## RaB2SnO6 (#148), neutral boron interstitial, 40-atom supercell, referenced to the pure elements
optB88-vdW results
remark: doubtful: it includes the strain energy of another functional's geometry
E_f: 6.71 eV

## FeRh2Pt (P4/mmm), neutral Fe vacancy, 32-atom cell, from the pure elements
DFT-PBEsol results
E_f: 2.01 eV

## YHfNi (#129), neutral yttrium monovacancy, 24-atom supercell, referenced to the pure elements
SevenNet-l3i5 (machine-learned potential) results
remark: doubtful: it relaxed to a cell whose proportions differ from the given one's by over 8%
E_f: 2.30 eV

## K2HSBr (#11), neutral sulfur interstitial, 40-atom supercell, referenced to the pure elements
DFT-PBEsol results
E_f: 0.73 eV

## LaN2 (#139), neutral nitrogen monovacancy, 24-atom cell, La-rich growth conditions
MS0 results
E_f: -1.95 eV

## BaMg2Bi2 (I4/mmm), neutral Mg vacancy, 45-atom cell, from the pure elements
PBEsol+D3(BJ) results
remark: doubtful: it includes the strain energy of another functional's geometry
E_f: 1.59 eV

## In2Ga2Al3Sb7 (#1), neutral antimony antisite on the aluminum site (site 2 of 3), 28-atom supercell, referenced to the pure elements
r²SCAN+D3(BJ)-ATM results
remark: doubtful: it includes the strain energy of another functional's geometry
E_f: 1.90 eV

## MnCu4In (#186), neutral copper antisite on the manganese site, 36-atom supercell, referenced to the pure elements
DFT-r2SCAN results
E_f: 0.73 eV

## LiZrNiIn (#216), neutral indium antisite on the nickel site, 32-atom supercell, referenced to the pure elements
DFT-r2SCAN results
E_f: 2.67 eV

## Ti5Nb3C4 (#8), neutral titanium monovacancy (site 1 of 4), 24-atom supercell, referenced to the pure elements
DFT-HSE06 results
remark: doubtful: it includes the strain energy of another functional's geometry
E_f: 4.72 eV

## Zn8SSe7 (#160), neutral sulfur antisite on the selenium site (site 1 of 7), 48-atom supercell, referenced to the pure elements
vdW-DF-cx results
remark: doubtful: it includes the strain energy of another functional's geometry
E_f: -0.44 eV

## RhPt3Al4 (#146), neutral aluminum monovacancy (next to 6 Al, 6 Pt and 1 Rh), 32-atom supercell, referenced to the pure elements
DFT-r2SCAN results
E_f: 2.98 eV

## Hf2Mn3Fe (R-3m), neutral Mn-on-Fe antisite, 24-atom cell, from the pure elements
DFT-r2SCAN results
remark: doubtful
E_f: -0.30 eV

## Li2CrF6 (P42/mnm), neutral Cr vacancy, 36-atom cell, from the pure elements
DFT-PBEsol results
remark: doubtful: the cell, or its vacuum, may be too small for this result
E_f: 14.16 eV

## Sr3Ta2O8 (#166), neutral strontium monovacancy (4-fold site), 52-atom supercell, referenced to the pure elements
r²SCAN+rVV10 results
remark: doubtful: the cell's symmetry or starting geometry may have kept it from a lower structure
E_f: 10.17 eV

## 6H-zinc monosulfide, neutral sulfur monovacancy (site 2 of 3), 36-atom cell, Zn-rich growth conditions
DFT-r2SCAN results
E_f: 2.08 eV

## BaTiNiP2 (#119), neutral nickel antisite on the titanium site, 25-atom supercell, referenced to the pure elements
DFT-r2SCAN results
E_f: 1.95 eV

## SrO4Cl2, neutral strontium monovacancy in a sheet, 28-atom supercell, referenced to the pure elements
MACE-MPA-0 (machine-learned potential) results
E_f: 7.04 eV

## MnHfF6 (#225), neutral hafnium antisite on the manganese site, 32-atom supercell, referenced to the pure elements
DFT-r2SCAN results
remark: doubtful: the run may have ended in a false, metastable or unconverged electronic or spin state
E_f: 1.96 eV

## SnGeTe2 (#6), neutral tellurium monovacancy (site 4 of 4), 32-atom supercell, referenced to the pure elements
DFT-HSE06 results
remark: doubtful: it includes the strain energy of another functional's geometry
E_f: 1.69 eV

## La2Ag3Cu2 (#12), neutral nitrogen interstitial defect, 28-atom supercell, referenced to the pure elements
r²SCAN+rVV10+SOC results
remark: doubtful: it includes the strain energy of another functional's geometry
E_f: -1.49 eV

## Hf4TaC5 (R-3m), neutral C vacancy (site 1 of 3), 30-atom cell, from the pure elements
OFR2 results
remark: doubtful: it includes the strain energy of another functional's geometry
E_f: 1.71 eV

## Sn2Si4C3Ge3 (#1), neutral silicon antisite on the tin site (next to 1 C), 24-atom supercell, referenced to the pure elements
DFT-PBEsol results
E_f: -0.72 eV

## Al2S2Se (#109), neutral aluminum monovacancy, 40-atom supercell, referenced to the pure elements
DFT-r2SCAN results
E_f: 4.91 eV